First-principles data

According to r2SCAN+rVV10, an O atom (bonded to 3 Ti of the surface) of reacted O3 (split into O (on Ti) and O2 (on Ti)) on TiN(111) with a complete O monolayer at the would-be N positions and 1/3 ML of H bound to O (coverage 1.08 per nm²) (remark: an idealized termination; other products may be lower) has a distance from O to the nearest surface Ti atom of 1.83 angstrom, a maximum O–Ti bond distance to the substrate of 2.05 angstrom and a vertical position with respect to the top non-H surface atom prior to adsorption of 0.0 angstrom.
According to r2SCAN+rVV10, a surface O atom (bonded to 3 Ti; 3.5 Å below the surface's top heavy atom) of hydroxylated anatase TiO2(001) at a terminal OH coverage of 4.7 nm⁻² (remark: the real surface's full reconstruction is left out) has a minimum O–Ti bond length of 1.93 angstrom and a d_max(O–Ti) of 2.03 angstrom.